Simulation summary

Compound & System & Functional & Remark & Result \\
\hline
bare TiN(100) & reaction [Cl]* + Ru(EtCp)2 → EtCp* + [Cl]Ru(EtCp) (Ru(EtCp)2 = bis(ethylcyclopentadienyl)ruthenium) at a full inhibitor layer of dichlorodimethylsilane (bound by SiMe2Cl2 → SiC2H6Cl* + Cl*; 1.7 per nm²), 1.78 nm² cell & rev-vdW-DF2//r2SCAN+rVV10 & not checked against measurements & reaction energy between isolated reactants and isolated products 3.10 eV \\
amorphous InGaZnO4 of low density (5.24 g/cm³) & Ga atom (with a share of the trapped electrons; neighbours O at 1.85, 1.86 and 1.97 Å; nearest metal Ga at 2.67 Å; 1.67 Å from the defect) at an O vacancy (charge 0; the missing O was bonded to 2 Ga and 1 Zn; nearest metals Ga at 1.6 Å, Ga at 1.7 Å, Zn at 2.6 Å, Ga at 3.3 Å and Zn at 3.5 Å) & r²SCAN & a learned potential made the glass & sphere-projected s population difference for the same atom (defective minus defect-free) 0.06 \\